DFT results

formula & system & functional & remark & Mo 3d5/2 core-level binding energy relative to E$_{F}$ (calibrated against one experimental peak) [eV] & ΔE$_{B}$(Mo 3d5/2) relative to the substrate line [eV] & initial-state contribution to the Mo 3d5/2 core-level shift relative to the substrate peak [eV] & final-state component of the Mo 3d5/2 CLS (referenced to the substrate line) [eV] \\
\hline
pristine Mo(110) & surface Mo atom (bonded to 10 Mo, and to Cl of the adsorbate; level with the adsorbate-free surface's top heavy atom; one of 6 alike) beside intact adsorbed MoCl5, coverage 0.89 per nm² & r2SCAN ΔSCF on r2SCAN+rVV10 geometries & its lab check passed, but had no case like this; may be in another magnetic state; at best metastable, as a reacted form is lower & 227.72 & -0.18 & -0.01 & -0.17 \\